DFT results

Crystal; Symmetry; Case; Method; Remark; Result; observed
cubic La2Sn2O7 (lanthanum stannate); Fd-3m; substitutional neodymium impurity at the lanthanum site, site fraction 1/8; r2SCAN; doubtful; calculated widest DOS gap near the Fermi level E_F 2.208 eV; undoped La2Sn2O7 (pyrochlore, Fd-3m): band gap = 4.3 eV
Sr2ZnO3; Immm; -; HSE06; -; "calculated widest DOS gap near the Fermi level E_F 2.410 eV; calculated energy gap between occupied and unoccupied states 2.410 eV"; -